- ordered CuAl0.5Ga0.5Se0.5Te1.5 [#8]: HSE06 (remark: doubtful: it includes the strain energy of another functional's geometry) ΔH_mix relative to Cu2Ga2SeTe3 (Cm) and Cu2Al2SeTe3 (Cm) -1.483 meV atom⁻¹